When TaV$_5$W$_6$ [Immm, orthorhombic] is calculated with DFT (PBEsol) (remark: without LO-TO splitting), the ω$_{max}$(Γ) is 306 cm^-1. We ran TM on a neutral C vacancy (site 1 of 5) in ZrWTi3C5 [R3m] (40-atom cell, from the pure elements) (remark: doubtful: it includes the strain energy of another functional's geometry) and found that its energy of formation is 0.95 eV. When beta-polonium(11-20) surface (11.9 Å thick layer) is calculated with DFT (PBEsol) (remark: doubtful), the DOS within ~0.2 eV of E$_F$ is 0.489 states/eV per atom. We ran hybrid DFT (HSE06) on an iridium substitutional on rhodium in CuRhSiS$_4$ [Imma, orthorhombic] (1 out of 4) (remark: doubtful: it includes the strain energy of another functional's geometry) and found that its substitution energy is 0.31 eV.